At the r2SCAN+rVV10 shifted to the HSE06 gap level, C4H13Na5O16P2 (#15) shows a refractive index at 589 nm normal to the bc plane of 1.47, an index of refraction for c-polarized light (589 nm) of 1.55 and a real part of the refractive index for E ∥ b at 589 nm of 1.55.
At the r2SCAN+rVV10 shifted to the HSE06 gap level, MgPuBr6 (P-31m) shows a n⊥c (λ = 589 nm) of 2.01 and an index of refraction for c-polarized light (589 nm) of 2.37.